Computed values

Cu(110) slab, initially bare, with S surface coverage of 1.4 atoms per square nanometre, 0.72 nm² cell / r2SCAN+rVV10 (remark: from a provisional projection) / mean ICOHP per S-Cu bond, added S with 5 Cu neighbors: -1.51 eV / mean S-Cu bond order (ICOBI) for added S bonded to 5 Cu: 0.22
cyclo[CH(O)CH2CHCHCHCH] surface species on ruthenium (10-15) / rev-vdW-DF2 / net QTAIM charge on the adsorbate: -0.81 e / ΔΦ_ads at an area of 1.35 nm² per adsorbate: -0.58 eV / highest-frequency harmonic mode of the adsorbate: 3077 cm^-1